Computed values

r2SCAN+rVV10 with HSE06 band edges predicts that Fe(i) in Te-I (remark: a lower state may be missing; a further charge may be stable; this method missed its lab check) has a lowest charge state that is stable of 0.00 e.
DD-RSH-CAM gives W(i) in monoclinic HfO2 (remark: a lower state may be missing; this method missed its lab check) a lowest charge state that is stable of -2 e.
DD-RSH-CAM gives W(i) in rutile F2Mg (space group No. 136) (remark: a lower state may be missing; a further charge may be stable; this method missed its lab check) a lowest charge state that is stable of -2 e.
r2SCAN with HSE06 band edges predicts that Ru(Al) in ordered Ga0.25Al0.75P (space group No. 215) (atomically ordered alloy) (remark: a charge may not be stable) has a lowest charge state that is stable of -2 e.
DD-RSH-CAM predicts that Ta(Sb) in BiSbTe3 (space group No. 10) (atomically ordered alloy) (remark: a further charge may be stable; this method missed its lab check) has a lowest charge state that is stable of 0.00 e.
r2SCAN+rVV10 with HSE06 band edges gives Rh(Zn) in ordered Mg0.5Zn0.5Se (space group No. 115) (atomically ordered alloy) a lowest charge state that is stable of -1 e.
hybrid DFT (HSE06) predicts that Ti(i) in ordered Ga0.75Al0.25P (space group No. 215) (atomically ordered alloy) (remark: a lower state may be missing; this method missed its lab check) has a lowest charge state that is stable of 0.00 e.
DD-RSH-CAM predicts that Ag(Al) in ordered In0.5Al0.5P (space group No. 115) (remark: a further charge may be stable) has a lowest charge state that is stable of -2 e.
DD-RSH-CAM gives Se(O) in YAG (Al5O12Y3) (space group No. 230) (remark: a further charge may be stable) a lowest charge state that is stable of 0.00 e.
r2SCAN with HSE06 band edges predicts that Ni(i) in Al2MgO4 spinel (space group No. 227) (remark: a lower state may be missing; a charge may not be stable; a further charge may be stable) has a lowest charge state that is stable of -2 e.
DD-RSH-CAM predicts that Ni(i) in InSb-I (remark: a lower state may be missing; a further charge may be stable; this method missed its lab check) has a lowest charge state that is stable of 0.00 e.
r2SCAN with HSE06 band edges gives C(i) in monoclinic O2Zr (space group No. 14) (remark: a lower state may be missing; a further charge may be stable) a lowest charge state that is stable of -2 e.